Computed values

In₂AgZn (No. 99) | DFT (LDA) | electronic density of states near the Fermi level (within about 0.2 eV): 0.348 states/eV per atom